Computed values

- clean W(110) vs. amorphous SiO2 with 4.1 OH/nm², initial uptake of HfCl4 after the inhibitor pentanenitrile (100 Pa; a full layer wherever it stays), p_precursor = 10 Pa: transition-state theory on rev-vdW-DF2//r2SCAN+rVV10 (no better than guessing on published processes) (remark: this method missed its lab check on sticking probabilities; first steps on ideal surfaces, not a film's selectivity; one patch of a glass that a learned potential made; the limits are for a further step that takes 1 s or no time; the slab has a lower form; this approach missed its lab check on selectivity; uptake on W(110) is rough) lower limit of log10 r_uptake(W(110)) − log10 r_uptake(SiO2) at 150 °C -9.9, lower limit of log10 r_uptake(W(110)) − log10 r_uptake(SiO2) at 250 °C -11.1, lower limit of log10 r_uptake(W(110)) − log10 r_uptake(SiO2) at 350 °C -11.5, log10(uptake rate on W(110) / uptake rate on SiO2) at 150 °C, upper limit -4.9, log10(uptake rate on W(110) / uptake rate on SiO2) at 250 °C, upper limit -4.6, log10(uptake rate on W(110) / uptake rate on SiO2) at 350 °C, upper limit -4.1